Computed values

Within DFT-HSE06, an N dangling bond (backed by two Ga and one Al) near the interface of SiO2 on the polar faces of Al0.25Ga0.75N (0.8 Å into the Al0.25Ga0.75N from interface 2, the N face, (000-1), of Al0.25Ga0.75N against SiO2, total charge +1, reaction: N-H + H on an anion → bare N + H2) (remark: one path at one site in one model; not checked against measurements) is found to have a relative IS energy (reference: neutral dangling bond alone + H<sub>2</sub> gas + hole at E<sub>v</sub> of Al<sub>0.25</sub>Ga<sub>0.75</sub>N) of -5.32 eV.